Formula; Space group; Functional; Result
V2S; P4/nmm; r2SCAN meta-GGA; cell volume per atom 15 Å3/atom
Ga5Os8Hf5; Cmmm; r2SCAN meta-GGA; enthalpy of formation -0.5 eV atom⁻¹